Within r2SCAN, MgCu₂Au₂ in C2/m is found to have a reflectance at 450 nm of 51 %, a reflectance at 550 nm of 66 %, a reflectance at 633 nm of 83 % and a reflectance at 650 nm of 85 %. Within r2SCAN+rVV10, MgCdTe₂ in Pmn2₁ is found to have an electron density-of-states effective mass of 0.17 m₀, a Nc at room temperature of 1.7e+18 cm^-3, an energy separation to the next conduction band of 0.41 eV, a valence-band hole effective mass of 0.79 m₀, a valence-band density-of-states effective mass of 0.98 m₀ and an effective DOS Nv (T = 300 K) of 2.4e+19 cm^-3. Mn₃OF₅ in Cm was studied in r2SCAN+U, where its Js equals 0.94 T. Within r2SCAN, Y₃Mg₃Ag₂Au in P-62m is found to have a computed band gap of 0.0 eV. Ag₂ZnF₅ in Cc was studied in r2SCAN, where its electron density-of-states effective mass equals 7.7 m₀, its Nc at room temperature equals 5.4e+20 cm^-3, its energy offset of the next same-spin conduction band equals 0.00 eV, its ΔE from CBM to opposite-spin CBM equals 2.02 eV, its valence-band hole effective mass equals 9.0 m₀ and its valence-band density-of-states effective mass equals 8.6 m₀. ScMgPdZn in F-43m was studied in r2SCAN (remark: metallic, and in good metals electrons carry most of the heat), where its Pugh ratio (K/G) equals 2.33, its speed of longitudinal sound waves equals 4.98 km s⁻¹, its transverse sound velocity equals 2.60 km s⁻¹, its mean acoustic wave velocity equals 2.91 km s⁻¹, its Debye temperature equals 336 K and its minimum lattice contribution to the thermal conductivity equals 0.85 W m-1 K-1. Within r2SCAN, Mg4RhAg2 in R-3m is found to have an unscreened plasma energy of the conduction electrons of 5.62 eV, a lowest of the three principal unscreened plasma energies of 4.95 eV, a lowest volume plasmon energy Ep of 10.52 eV, a −ε′/ε″ (633 nm) of 0.69, a solar absorptivity of the opaque material of 30 % and a visible light transmission (VLT) through a 10 nm film of 29 %. Within r2SCAN+U, Cs2KMnF6 in I4/mmm is found to have a Pugh ratio (K/G) of 2.11, a speed of longitudinal sound waves of 3.87 km s⁻¹, a transverse sound velocity of 2.09 km s⁻¹, a mean acoustic wave velocity of 2.33 km s⁻¹, a Debye temperature of 263 K and a minimum lattice contribution to the thermal conductivity of 0.64 W m-1 K-1.